PBE predicts that ordered HfSn₀.₅Si₀.₅O₄ (space group #119) ((100) plane strained biaxially by +2%, remaining dimensions unchanged) has an electron effective mass of 0.56 electron masses. PBEsol gives Ta2O5 (space group Pmm2) (+1% uniaxial strain along [001], other dimensions held) an electron effective mass of 0.57 electron masses. LDA predicts that α-SnSe (space group Pnma) (+0.75% shear strain between [001] and [100]) has an electron effective mass of 0.14 electron masses. PBEsol gives 6H-CSi (space group #186) ((0001) biaxial strain, ε = -1%) an electron effective mass of 0.62 electron masses. In the lab, unstrained CSi (6H, P63mc) shows an electron mass of 0.61 m_e. LDA predicts that AlO₆Sc₃ (space group #146) (remark: doubtful) has an electron effective mass of 2.38 electron masses. PBE gives Li₇NbO₆ (space group #146) ((0001) biaxial strain, ε = +1%) (remark: doubtful) an electron effective mass of 2.60 electron masses. LDA gives AlH₃ (space group #167) (-1% uniaxial strain parallel to [0001]) an electron effective mass of 0.31 electron masses. GLLB-SC predicts that GeN₂OSi (space group #8) ((001) biaxial strain, ε = -1.5%) has an electron effective mass of 0.46 electron masses. PBE predicts that NaNbO₃ (space group #38) (-3% uniaxial strain parallel to [010]) has an electron effective mass of 0.50 electron masses. r2SCAN gives AlGa₂O₆Sc (space group #146) an electron effective mass of 0.37 electron masses. RPBE predicts that ordered Sn₀.₅Ge₀.₅O₂ (space group #31) has an electron effective mass of 0.18 electron masses. PBE+D3(BJ) gives C₃Si (space group #44) an electron effective mass of 0.41 electron masses.